Computed values

α-quartz SiO2 (space group P3221), C on Si's site next to interstitial Li, in its lowest form at each charge | r²SCAN (remark: not checked against measurements) | lowest principal value of the elastic dipole (positive if it expands the crystal) (charge -1, Fermi level at the valence band top) -4.7 eV | middle principal value of the elastic dipole (positive if it expands the crystal) (charge -1, Fermi level at the valence band top) 7.3 eV | highest principal value of the elastic dipole (positive if it expands the crystal) (charge -1, Fermi level at the valence band top) 12.3 eV
gaseous hfac, name: the neutral radical of the hexafluoroacetylacetonato ligand | G0W0@ωB97X-D3(BJ)//ωB97X-D3(BJ) (remark: not checked against measurements) | binding energy of occupied level 7 (counted from the highest, with levels of like energy grouped) 15.6 eV | binding energy of occupied level 8 (counted from the highest, with levels of like energy grouped) 15.7 eV | binding energy of occupied level 9 (counted from the highest, with levels of like energy grouped) 15.8 eV | binding energy of occupied level 10 (counted from the highest, with levels of like energy grouped) 16.2 eV | binding energy of occupied level 11 (counted from the highest, with levels of like energy grouped) 16.6 eV | binding energy of occupied level 12 (counted from the highest, with levels of like energy grouped) 16.6 eV
HI adsorbate on Ir(111) precovered with ethylcyclopentadienyl at an areal density of 1.9 nm⁻², supercell area of 1.61 nm² | rev-vdW-DF2 (remark: this method missed its lab check on clean surfaces; an adsorbed state may be short-lived; the clean surface was searched harder than the layer; the clean surface's cell may differ in width; it binds differently on the clean surface) | change in adsorption energy from the clean surface (positive if weaker) 0.24 eV
thermal ALD of CuAl2 on Al-terminated θ-CuAl2(001) from Cu(hfac)(cod), then Al(CH3)3, doses: 10 Pa for 2 s then 100 Pa for 10 s, with 5 s purges, cod: 1,5-cyclooctadiene, hfac: hexafluoroacetylacetonate | a mean-field microkinetic model on optB88-vdW//rev-vdW-DF2 (worse than guessing on published processes) (remark: this model missed its lab check; the precursor already loosens a ligand as it lands; the model has no sink for the precursor's carbon, so any that stays limits growth; saturation is unsure, as dense layers rebuild the surface; the cycles deposit an excess of the co-reactant's metal, with solid C favoured; the co-reactant alone keeps depositing its own metal) | net Al growth per cycle (400 °C) 2.8 atoms/nm² | net Cu growth per cycle (400 °C) 0.00 atoms/nm²
4H-SiC, C_Si–N_C center, 4H polytype, charge 0, spin 1/2, on the hexagonal site of C and the quasi-cubic site of Si, about Cs symmetry, nucleus: C with 1 C at 1.57 Å and 3 Si at 1.91 to 1.93 Å, 1.57 Å from the atom with the most spin | r²SCAN on HSE06 geometries (remark: in a test radical the isotropic part was over 25% off the all-electron value) | isotropic ¹³C hyperfine coupling a -19.5 MHz | axial ¹³C hyperfine coupling b (A∥ = a + 2b) 1.18 MHz
reaction Rh(EtCp)(cod)* → Rh(EtCp)* + cod* on Rh(111) precovered with 5.7 CO per nm², 1.57 nm² cell, cod: 1,5-cyclooctadiene | harmonic transition-state theory on r²SCAN+rVV10//rev-vdW-DF2 (remark: the same calculation in rev-vdW-DF2 missed its lab check on clean surfaces' barriers; the barrier may be too high, as the path starts above the reactants' lowest state; DFT didn't follow the whole path; the slab's lower magnetic state isn't used; may be too fast, as any rise to the separated fragments isn't counted) | log10 of the forward rate constant in s⁻¹ (200 °C) -7.9 | log10 of the forward rate constant in s⁻¹ (300 °C) -4.3 | log10 of the forward rate constant in s⁻¹ (400 °C) -1.7
aqueous reaction of water with the SiO2 model cluster SiF3-OSi(OH)3 that breaks the Si–O bond, associative mechanism, in pure water, 6 extra water molecules treated explicitly | r²SCAN-D4/SMD//B3LYP-D4 (remark: this method missed its lab check; in ωB97M-V/SMD it lies below a neighboring minimum, so is no barrier from that side) | Gibbs energy of the second transition state relative to the separated reactants (H transfer, 25 °C) -21.9 kJ/mol
monoclinic P21/c HfO2 co-doped with Ca (3.12%) and Ta (6.25%) on the cation sublattice, cell and ions relaxed to zero stress, single Hf29Ta2CaO64 SQS cell | r²SCAN+rVV10 | mean Bader charge of Ta 3.04 e | mean Bader charge of Hf 2.72 e | mean Bader charge of Ca 1.57 e | mean Bader charge of O -1.35 e
NbAl3 (space group I4/mmm, no. 139), Au diffusion by exchange with a vacancy, substitutional on the Al site, paired with V_Al | optB86b-vdW on r²SCAN geometries (remark: not checked against measurements; activation energies built on it missed their lab check) | migration barrier (within the (001) plane) 1.53 eV | upper bound on the migration barrier (in all three dimensions) 1.69 eV | top of the highest hop in which the guest moves (above the lowest guest-vacancy pair) 1.53 eV
cubic Y2O3, Si_Y–Zr_Y center, charge +1, spin 1/2, on the Y site with 6 O at a mean 2.28 Å and the Y site with 6 O at a mean 2.28 Å, about C1 symmetry, nucleus: Si with 4 O at 1.66 to 1.69 Å, part of the defect, 3.84 Å from the atom with the most spin | PBEsol on HSE06 geometries (remark: this charge is never the stable one; the isotropic part lacks core polarization) | isotropic ²⁹Si hyperfine coupling a -29.0 MHz | axial ²⁹Si hyperfine coupling b (A∥ = a + 2b) -0.80 MHz
gas-phase ion-pair formation e⁻ + SeCl(OSiMe3) → Se(OSiMe3)⁺ + Cl⁻ + e⁻ | PBE0-D3(BJ)//ωB97X-D3(BJ) (remark: not checked against measurements) | thermochemical threshold energy at 0 K 7.12 eV
amorphous ternary oxide containing gallium and zinc in a mole ratio of 1 to 2, Ga atom (bonded to 4 O; 3.78 Å from the defect) at an O vacancy holding one H (charge +1; as H on metal; the missing O was bonded to 3 Ga; nearest metals Ga at 1.8 Å, Ga at 1.9 Å, Ga at 2.5 Å, Zn at 3.4 Å and Zn at 3.6 Å) | HSE06 on r²SCAN geometries (remark: such values missed their lab check; a learned potential made the glass; includes a lasting rearrangement of the glass) | quadrupole coupling C_Q of ⁷¹Ga 24.6 MHz